First-principles data

Formula, Symmetry, Theory, Remark, ΔE_mix vs. Fm-3m Ca and Fm-3m La [meV/atom]
CaLa, "P4/mmm, no. 123", PET-OMAD-S (machine-learned potential), doubtful: the cell and its end members may not have kept one structure, 94.33